Calculated properties

We ran AM05 on a 2D sheet of NbSSe (-3% in-plane biaxial strain) and found that its calculated Eg is 0.0 eV.

When Mg5S4Te [I-4m2] is calculated with PET-OMat-S (machine-learned potential), the VRH shear modulus G is 17.39 GPa, the polycrystalline Young's modulus (Hill) is 46.63 GPa, the C11 is 78.74 GPa, the C12 is 27.78 GPa, the C13 is 41.41 GPa and the C33 is 60.06 GPa.

We ran SCAN on Ti2SiGe3 [C2] (-1% uniaxial strain along [001]) and found that its calculated Eg is 0.0 eV.

We ran r²SCAN+rVV10+SOC on ordered Mg0.5Cd0.5PbO2 [I4mm] and found that its mh* (harmonic average over directions) is 1.099 mₑ.